DFT results

DFT-r2SCAN run on Y₅Sc (space group Cmmm) finished: m(Sc) = 0.82 μB
r²SCAN+rVV10 run on Cu₃P₂S₈ (space group P-3m1) finished: m(Cu) = 0.42 μB
r²SCAN+U run on Na₃NiSiO₄(CO₃) (space group P2₁/m) finished: m(Ni) = 1.05 μB
r²SCAN+rVV10 run on C₁₄H₂₂CoN₄O₁₀ (space group P-1) finished: m(Co) = 2.59 μB
DFT-r2SCAN run on Ni₃Pt (space group Cmcm) finished: m(Pt) = 0.37 μB
DFT-r2SCAN run on VNiRuGa (space group F-43m) finished: m(V) = 1.00 μB, m(Ni) = 0.85 μB, m(Ru) = 0.10 μB
DFT-r2SCAN run on Ca₃Ni₆Pd₂Pt (space group R-3m) finished: m(Ni) = 0.53 μB, m(Pd) = 0.12 μB, m(Pt) = 0.08 μB
DFT-r2SCAN run on BaCuNpS₄ (space group P2₁/m) finished: m(Cu) = -0.03 μB, m(Np) = 3.09 μB
DFT-r2SCAN run on Ca₂Pt₂O₇ (space group Fd-3m) finished: m(Pt) = 0.30 μB
r²SCAN+rVV10 run on KFeUSe₃ (space group Cmcm) finished: m(Fe) = 3.04 μB, m(U) = -2.17 μB
DFT-r2SCAN run on Hf₂MoB₆ (space group P6/mmm) finished: m(Mo) = 0.44 μB
r²SCAN+rVV10 run on Rb₄Ce₃MnS₈ (space group R-3m) finished: m(Mn) = 4.51 μB
DFT-r2SCAN run on TiV₃ (space group Fm-3m) finished: m(Ti) = -0.09 μB
DFT-r2SCAN run on Y2MgSn2 (space group Immm) finished: m(Y) = 0.23 μB, m(Mg) = 0.06 μB
r²SCAN+U run on CsCeSn₂Cl₈ (space group P-1) finished: m(Ce) = 0.99 μB
DFT-r2SCAN run on VNi₁₅Cu₄ (space group P4/mmm) finished: m(V) = -0.23 μB